Computed values

Calculations on the (100) CaMnSi surface (P4/nmm) (9.8-Å-thick slab) with RPBE yield a mean density of states in a window of roughly ±0.2 eV centred on E_F of 0.780 states/eV per atom, a spin polarization near the Fermi level of -17.73 % and a largest atomic spin magnetic moment of 2.672 μB.
With r²SCAN+rVV10, we obtain for the (11-20) Hf2Zr2C3N surface (R-3m) (4.9-Å-thick slab) a mean density of states in a window of roughly ±0.2 eV centred on E_F of 0.415 states/eV per atom.
Calculations on the (110) surface of B2 AlNi (Pm-3m) (10.2 Å film) with DFT (PBE) yield a mean density of states in a window of roughly ±0.2 eV centred on E_F of 0.491 states/eV per atom.
With DFT (PBEsol), we obtain for the (001) TiSi2-type TiGe2 surface (6.6-Å-thick slab) a mean density of states in a window of roughly ±0.2 eV centred on E_F of 1.081 states/eV per atom.